Computed values

r2SCAN+SOC gives W2Ru2CN in Pm a formation energy of 0.13 eV/atom. GGA-PBEsol predicts that InPd in R-3m, #166 has an average volume per atom of 17.1 Å3/atom. PET-OMat-S+D3(BJ) (machine-learned potential) predicts that Be4SO7 in F-43m, #216 (remark: without LO-TO splitting) has a highest optical phonon frequency at Γ of 1131 cm^-1. MACE-MPA-0 (machine-learned potential) gives NiRhMo6 in Pm-3, #200 (remark: without LO-TO splitting) a highest optical phonon frequency at Γ of 190 cm^-1.